With rev-vdW-DF2, we obtain for cyclic CCCH2CH2CCHCH2CH adsorbed on the Rh(211) surface a shortest bond from adsorbate C to surface Rh of 2.06 Å and a longest C-C bond length within the adsorbate of 1.56 Å.